Computed values

When the (11-20) facet of trigonal BInNP [P3m1, No. 156] (film thickness 8.4 Å) is calculated with DFT-PBE, the average nearest-neighbor distance ⟨dNN⟩ is 1.770 Å, the z_max − z_min of the slab's atomic positions is 6.934 Å and the minimum distance between any two atoms is 1.391 Å.
When an ultrathin sheet of monoclinic Mo2S6W [Cm, No. 8] (2 monolayers) is calculated with PBE+D3(BJ), the average nearest-neighbor distance ⟨dNN⟩ is 2.401 Å, the thickness between the outermost atoms is 9.180 Å and the average spacing between neighboring layers is 6.040 Å.